DFT results

* MoVS3Se (P3m1), [1-100] axis strained uniaxially by +1.5%: PBE+D3(BJ) computed E_g 0.00 eV
* Li2PbNP (P4/mmm): r2SCAN computed E_g 0.00 eV
* MgZn2O3 (I-4m2): PBEsol lowest ω_opt(Γ) (< 0 if imaginary) 117.8 1/cm
* Pt3TeSe5 (P31m), [11-20] axis strained uniaxially by +1.5%: rev-vdW-DF2 cell volume per atom 21.5 Å³/atom
* Sn2CSiO8 (C2), +3% biaxial strain in the (100) plane: PBE lattice constant a 6.724 Å, lattice constant b 7.005 Å, unit-cell edge length c 7.541 Å, mass density 3.793 g cm⁻³, mean distance to the closest neighbouring atom 1.599 Å, shortest Sn–neighbor distance in the first coordination shell 1.965 Å
* CaH2O2, 2D form: PBEsol+U ionization potential (IP) 4.83 eV
* MnCdCu4Si2Se8 (Pm): PBEsol total magnetic moment per atom 0.31 μB per atom
* Sc2GeSiO7 (Cm): PBE θ_D^el 578.8 K
* Ga3Al3As5Sb (P3m1), +2% biaxial (0001) strain at constant perpendicular cell length: PBEsol (remark: without LO-TO splitting) ω_max(Γ) 358 1/cm
* Zr2CrB2 (P4/mbm), magnetic moments reversed on every other (100) plane: PBE computed E_g 0.00 eV
* CuCo4Ni3 (P-4m2): WC electronic DOS in a window of about ±0.2 eV centered on the Fermi energy 1.115 states/eV per atom, DOS spin polarization near E_F -70.59 %, maximum local spin moment 1.658 μ_B
* SiGe (Imm2): PBEsol formation energy per atom 0.02 eV per atom